Calculated properties

CH₃C(O)₂CHC(CH₃)O* + O* → CH₃C(O)₂CHC(CH₂)O* + OH* on Rh(100) by harmonic transition-state theory on optB88-vdW//rev-vdW-DF2 (remark: the same calculation in rev-vdW-DF2 missed its lab check on barriers; a lower path, on which other bonds change too, may exist) => lg(k_f/s⁻¹) at 200 °C, site-normalised, unit coverages 3.2, lg(k_f/s⁻¹) at 300 °C, site-normalised, unit coverages 4.7, lg(k_f/s⁻¹) at 400 °C, site-normalised, unit coverages 5.8, log10 of the reverse rate constant in s⁻¹ at 300 °C, per site at unit coverages 1.1
CH₃-functionalized amorphous SiO₂ (4.1 Si-CH₃ per nm²), one impact of a neutral 35 eV Ar atom, normal incidence, aimed at a point 0.1 Å from the middle of the widest gap between the top atoms, trajectory passing 1.83 Å from an O atom 1.7 Å below the top and 1.53 Å from an O atom 2.5 Å below the top, slab at 0 K, depth measured down from the host's highest atom, negative above it by r2SCAN molecular dynamics (remark: the total energy wasn't well conserved; one trajectory, not a mean; a learned potential made the glass) => kinetic energy carried by the projectile 31.8 fs into the trajectory 23.25 eV, kinetic energy carried by the projectile 37.8 fs into the trajectory 11.67 eV, kinetic energy carried by the projectile 135.5 fs into the trajectory 3.49 eV, kinetic energy carried by the projectile 299 fs into the trajectory 1.73 eV, kinetic energy carried by the projectile 456.5 fs into the trajectory 1.28 eV, kinetic energy carried by the projectile 665 fs into the trajectory 1.05 eV